- amorphous In-Zn oxide (In:Zn = 1:2), O atom (bonded to 2 In and 2 Zn; 3.46 Å from the defect) at interstitial H (charge +1; as a hydroxyl; nearest metals Zn at 2.5 Å, Zn at 2.5 Å, Zn at 2.7 Å, Zn at 2.7 Å and In at 2.8 Å): LAK on r²SCAN geometries (remark: such values missed their lab check; a learned potential made the glass) ¹⁷O QCC (C_Q) 1.67 MHz
- tetragonal titania (TiO$_2$) (I4$_1$/amd), (110) slab, anatase structure, 16.0 Å slab, relaxed in the 1×1 cell, cut between atomic planes 1.34 Å apart, with Ti and O outermost on both sides: r²SCAN (remark: may depend on the slab's thickness; the clean faces are a reconstruction, which may need heat to form; may be a surface state) ionization potential (IP) of the highest occupied state 7.86 eV
- gas-phase protolysis MoCp2Cl2 + N2H4 → Mo(NH2NH)CpCl2 + CpH: ωB97M-V//ωB97X-D3(BJ) (remark: this method missed its lab check on activation energies; a far lower saddle may exist) relative enthalpy of the triplet transition state for step 1 of 2 at 298 K (separated reactants = 0) 92.4 kJ mol⁻¹
- Sc-doped rutile TiO$_2$ with 2 Sc replacing Ti and 1 O vacancy per 8 formula units, most energetically favorable configuration examined, (101) film epitaxially constrained to the SnO$_2$ lattice, symmetry P1: LDA (remark: not checked against measurements; the film keeps a shear from its dopants' order) in-plane strain ε$_∥$ applied via the basal lattice parameter (> 0 for tension) 2.80 %, in-plane strain ε$_c$ imposed through lattice constant c (tensile > 0) 5.59 %
- amorphous In-Zn mixed oxide with a molar In-to-Zn ratio of 2:1, Zn atom (bonded to 4 O; to 5 O without the defect; 2.45 Å from the defect) at interstitial H (charge -1; as H on metal; nearest metals Zn at 1.7 Å, In at 2.0 Å, Zn at 2.5 Å, In at 3.1 Å and In at 3.3 Å): LAK on r²SCAN geometries (remark: such values missed their lab check; a learned potential made the glass; usually not the lowest form at this charge; includes a lasting rearrangement of the glass) ⁶⁷Zn NQCC (C_Q) -33.5 MHz
- solid Ca(C9H10BN6)2 (C9H10BN6 has SMILES c1cnn([BH-](n2cccn2)n2cccn2)c1), molecular crystal, space group P21/c, 4 formula units per primitive cell, hypothetical packing copied from the Sr analogue: r²SCAN-D4//rev-vdW-DF2 (remark: the same calculation in rev-vdW-DF2 missed its lab check on differences between like compounds) subl. enthalpy (298 K) 147.6 kJ mol⁻¹
- Cl-for-Si substitution at the Ru(0001)/Si-terminated CoSi$_2$(111) CSL interface, replacing silicon 2.5 Å away from the interface, one solute atom every 0.86 nm², ruthenium strained 2% and 2% to fit a 7:13 ratio of surface cells at 5.2° rotation: r²SCAN (remark: not checked against measurements; an idealized interface, with no sites tried inside the Ru) segregation energy from substitutional solution in the CoSi$_2$ bulk (negative when the solute is bound) -0.09 eV
- gas-phase oxidative insertion of Ru(tmm)(CO)$_2$ into PH$_3$ to form RuH(PH$_2$)(tmm)(CO)$_2$, tmm: trimethylenemethane: PW6B95-D3(BJ) on a saddle from the learned potential OrbMol-v2 (remark: not checked against measurements; DFT didn't confirm this saddle) E(TS) − E(separated reactants), triplet path 108.1 kJ mol⁻¹
- NH adsorbed on Ir(100), A = 1.19 nm²: rev-vdW-DF2 (remark: lies above a mixture of thinner and denser layers in rev-vdW-DF2) E$_f$ per adsorbate at 11.8 nm⁻² (average, referenced to NH$_3$(g) and H$_2$(g)) 0.33 eV
- Zn/W co-substituted wurtzite GaN with cation-site fractions of 25% Zn and 8.33% W, 0 GPa, one Ga$_{32}$Zn$_{12}$W$_4$N$_{48}$ quasirandom supercell, lowest of the unconstrained ferroelectric switching paths found, 48 formula units: r²SCAN+rVV10 (remark: not checked against measurements) barrier height for polarization switching 105.8 meV per formula unit
- the gas-phase ion-pair formation e⁻ + SeCl(SMe) → SeCl⁻ + SMe⁺ (rearranged) + e⁻: CCSD(T)//ωB97X-D3(BJ) (remark: not checked against measurements) thermochemical onset at 0 K 7.86 eV
- gas-phase ion-pair formation e⁻ + CoCp(CO)(CNMe) → CoCp(CO)⁺ + CNMe⁻ (as loosely held pieces) + e⁻, CNMe: methyl isocyanide: ωB97M-V//ωB97X-D3(BJ) (remark: not checked against measurements; far from the other functionals; the double hybrid and the other functionals disagree; a ground state's spin is unsure) thermochemical onset at 0 K 8.57 eV
- bare β-Ga2O3(010), Si atom (in SiH2; bonded to 2 H, and to 2 O of the surface) of reacted SiH2I2 (split into SiH2 (on O) and 2 × I (on Ga)), coverage 0.73 per nm²: r²SCAN ΔSCF on r²SCAN+rVV10 geometries (remark: its lab check passed, but had no case like this; the surface is metastable, as it has a lower form; other products may be lower) Si 2p3/2 binding energy (referenced to the vacuum level of the adsorbate-free surface, calibrated to one measured line) 108.01 eV
- alpha-Al2O3 (R-3c), C on O's site next to Si on Al's site, charge +2, spin 1/2, about C1 symmetry, nucleus: O with 1 Si at 1.78 Å and 3 Al at 1.86 to 2.13 Å, 2.63 Å from the atom with the most spin: HSE ¹⁷O isotropic hyperfine coupling constant -10.3 MHz, ¹⁷O anisotropic hfi parameter (A∥ − a)/2 -4.48 MHz, local spin population from Voronoi analysis 0.025 electrons, atomic s spin population ρ$_s$ (PAW sphere) 0.001 electrons, p-orbital spin population in the atom's PAW sphere 0.020 electrons
- one adsorbed Si atom on an W(100) substrate: RPBE (remark: not checked against measurements) atomic adsorption energy with respect to the isolated atom (negative means binding) -6.365 eV
- amorphous In-Ga mixed oxide with a molar In-to-Ga ratio of 1:1, Ga atom (bonded to 4 O; 3.73 Å from the defect) at an O vacancy (charge +2; the missing O was bonded to 1 In and 2 Ga; nearest metals In at 2.4 Å, Ga at 2.9 Å, In at 3.3 Å, Ga at 3.4 Å and Ga at 3.5 Å): LAK on r²SCAN geometries (remark: such values missed their lab check; a learned potential made the glass; includes a lasting rearrangement of the glass) ⁷¹Ga quadrupole coupling constant (C_Q) 8.6 MHz
- α-cristobalite SiO$_2$(101) with a single-silanol density of 4.9 nm⁻², band of the O-H stretch of weakly hydrogen-bonded OH bonded to Si (the higher in wavenumber of 2 such; 2 modes per cell) at the reacting site after the step O-Ru(C5H5)* + HCOOH → O-Ru(O2CH)* + CpH (earlier: RuCp2 binds at O-H and loses Cp as CpH), simulation cell of 1.6 nm²: GGA-PBEsol (remark: not checked against measurements; the product may have lower forms) I$_{IR}$ per cell (E ⊥ surface) 24 km/mol
- ordered Hf$_{0.5}$Zr$_{0.5}$O$_2$ (Pc), pair made of a fluorine-for-oxygen substitution and a lanthanum-for-hafnium substitution, polar orthorhombic phase, Hf and Zr in alternate (001) planes, charge -1, spin 1/2, on the O site with 1 Hf and 2 Zr at a mean 2.11 Å, about C1 symmetry, nucleus: O with 2 Zr at 2.14 to 2.15 Å and 2 Hf at 2.14 to 2.19 Å, 2.15 Å from the atom with the most spin: PBEsol on HSE06 geometries ¹⁷O isotropic hyperfine coupling constant -0.79 MHz, ¹⁷O anisotropic hfi parameter (A∥ − a)/2 -6.29 MHz, ¹⁷O quadrupole coupling constant -0.77 MHz, local spin population from Voronoi analysis 0.081 electrons
- wurtzite CdSe (P6₃mc) containing 1.1×10²¹ cm⁻³ of In on the Cd site (6.25% substitution), neutral dopants in a periodic supercell, lattice constants fixed at the undoped r2SCAN+rVV10 values, without SOC: LAK on r²SCAN geometries (remark: the same calculation in HSE06 missed its lab check; the Fermi level is uncertain) E$_F$ − E$_V$ 2.607 eV, absorption-edge blueshift 1.220 eV
- monoclinic HfO2 (P21/c), Sc on Hf's site next to Ti on Hf's site, charge -1: r²SCAN partial charge q from Bader analysis of one O atom 2.9 Å away from the defect center, the higher in signed value of 2 types there -1.29 e, Bader partial charge q on one oxygen atom lying 3.0 Å from the defect center -1.33 e, Bader partial charge q on one hafnium atom lying 3.1 Å from the defect center 2.65 e, Bader partial charge q on one oxygen atom lying 3.2 Å from the defect center -1.33 e, Bader partial charge q on one oxygen atom lying 3.6 Å from the defect center -1.33 e, Bader partial charge q on one oxygen atom lying 3.8 Å from the defect center -1.35 e
- the reaction TiCpCl3* → TiCl3* + (Cp)* on Al-terminated Al3Ti(110) precovered with 17.1 Al per nm², 1.4 nm² cell: RPBE//rev-vdW-DF2 (remark: the barrier may be too high, as the path starts above the reactants' lowest state; DFT didn't follow the whole path) activation barrier relative to the adsorbed reactant 1.55 eV, transition-state energy relative to the gas-phase reactant 1.59 eV
- hydroxylated monoclinic ZrO$_2$($\bar{1}$11) with 4.5 bridging OH per nm², ordered monolayer of the silanetriol C12H28O3Si (O-H* + R-Si(OH)3 → O-Si(OH)2R* + H2O, R = dodecyl), coverage 2.25 molecules nm⁻², 1 per surface cell: r²SCAN+rVV10 on rev-vdW-DF2 geometries (remark: this kind of calculation missed its lab check; such changes were mostly too negative; the silanes aren't cross-linked; protons moved, so the layer isn't quite the equation's product; includes a rearrangement of the surface) work function change upon coating (vacuum level shift, no band bending) -0.60 eV
- S absorbed interstitially just under the (10$\bar{1}$0) surface of Ru, 1.4 S atoms/nm², lowest-energy site 2.15–4.3 Å below the surface: rev-vdW-DF2 (remark: metastable, as a structure with a displaced host atom lies lower) z(S) − z(top atoms of clean surface) -3.57 angstrom, shortest S–Ru distance 2.10 angstrom, AIM atomic charge q_S -0.40 e
- water-solvated YCl$_2$(H$_2$O)-OY(OH)$_2$(H$_2$O), starting structure, before any attack on the bond at the dash: B3LYP-D4/C-PCM Y–O distance to the leaving group 2.193 angstrom